Formula	System	Method	Remark	Log10 of the equilibrium fractional coverage by the intact molecule, ignoring reactions (250 °C)
bare Ru(0001) surface	bis(ethylcyclopentadienyl)ruthenium adsorbed on a full inhibitor layer of benzaldehyde (bound by benzaldehyde → C7H5O* + ½ H2; 2.5 per nm²), less one molecule per cell,, supercell area 1.57 nm², p_gas = 10 Pa	transition-state theory on r2SCAN+rVV10	not checked against measurements; with estimated vibrations	-3.3
bare Pt(111) surface	HfCl4 adsorbed on a full inhibitor layer of 3-hexyne (bound by hexyne → C6H9* + ½ H2; 3.0 per nm²), less one molecule per cell,, supercell area 1.67 nm², p_gas = 10 Pa	transition-state theory on r2SCAN+rVV10	not checked against measurements; with estimated vibrations	0.0
a-Si₃N₄ with 4.3 NH₂/nm² and 4.3 NH/nm²	H2 adsorbed on a full inhibitor layer of butanoic acid (bound by nPrCOOH + NH2* → C4H7O2* + NH3; 4.3 per nm²), supercell area 1.16 nm², p_gas = 10 Pa	transition-state theory on rev-vdW-DF2//r2SCAN+rVV10	r2SCAN+rVV10 missed its lab check on layers' densities and losses; one patch of a glass that a learned potential made; the slab has a lower form	-7.4
wurtzite CoO(0001) with 5.7 bridging OH per nm² (a model of cobalt's native oxide)	bis(cyclopentadienyl)ruthenium adsorbed, 1.40 nm² cell, gas at 10 Pa	transition-state theory on rev-vdW-DF2//r2SCAN+rVV10	not checked against measurements; this method nearly closes the oxide's gap	-7.7
amorphous Al₂O₃ film surface with an areal OH density of 7.2/nm²	pinacolborane adsorbed, supercell area 1.11 nm², p_gas = 10 Pa	transition-state theory on r2SCAN+rVV10	not checked against measurements; includes a surface proton's move; one patch of a glass that a learned potential made; the slab has a lower form	-2.3
dehydrated surface of amorphous SiO₂ bearing strained, exposed Si centers and 1.4 free OH groups per square nanometer	BCl3 adsorbed, supercell area 1.45 nm², p_gas = 10 Pa	transition-state theory on HSE06-D3(BJ)//r2SCAN+rVV10	not checked against measurements; one patch of a glass that a learned potential made; the slab has a lower form	-7.2
amorphous HfO₂ film surface with an areal OH density of 6.7/nm²	bis(ethylcyclopentadienyl)ruthenium adsorbed on a full inhibitor layer of aniline (bound by aniline + OH* → C6H6N* + H2O; 4.2 per nm²), less one molecule per cell,, supercell area 1.19 nm², p_gas = 10 Pa	transition-state theory on ωB97M-V//r2SCAN+rVV10	not checked against measurements; one patch of a glass that a learned potential made; with estimated vibrations	-6.2
amorphous MoO3 with 4.1 OH per nm² (a model of molybdenum's native oxide)	HfCl4 adsorbed on a full inhibitor layer of acetic acid (bound by AcOH + OH* → C2H3O2* + H2O; 4.1 per nm²), 1.46 nm² cell, gas at 10 Pa	transition-state theory on r2SCAN+rVV10	not checked against measurements; a structure isn't fully relaxed; one patch of a glass that a learned potential made; the reference layer relaxed to a lower form; with estimated vibrations	-0.4
bare Mo(110) surface	bis(tert-butylimido)bis(dimethylamido)molybdenum adsorbed on a full inhibitor layer of ethanol (bound by EtOH → C2H5O* + ½ H2; 5.9 per nm²), less one molecule per cell,, supercell area 1.54 nm², p_gas = 10 Pa	transition-state theory on rev-vdW-DF2//r2SCAN+rVV10	not checked against measurements; the reference layer relaxed to a lower form; with estimated vibrations	-10.4
amorphous WO₃ surface bearing 4.1 OH groups per square nanometer, a model of the native oxide on W metal	bis(acetylacetonato)dioxomolybdenum adsorbed, supercell area 1.46 nm², p_gas = 10 Pa	transition-state theory on ωB97M-V//r2SCAN+rVV10	not checked against measurements; one patch of a glass that a learned potential made	-2.9
bare W(110) surface	tetrakis(dimethylamido)hafnium adsorbed on a full inhibitor layer of benzenethiol (bound by PhSH → C6H5* + S* + ½ H2; 2.0 per nm²), less one molecule per cell,, supercell area 1.48 nm², p_gas = 10 Pa	transition-state theory on optB88-vdW//r2SCAN+rVV10	not checked against measurements; with estimated vibrations	-5.2
bare Rh(111) surface	MoCl5 adsorbed, supercell area 0.99 nm², p_gas = 10 Pa	transition-state theory on optB88-vdW//r2SCAN+rVV10	not checked against measurements; its electronic state is in doubt; r2SCAN+rVV10's magnetism here may be an artefact	0.0